Task: estimate the GGA-PBE result for Zr6CN5 (C2/m) (+0.5% biaxial strain in the (010) plane).
Answer: longest distance from C to its first shell of neighbours 2.304 Å and strain normal to the (010) plane -0.193 %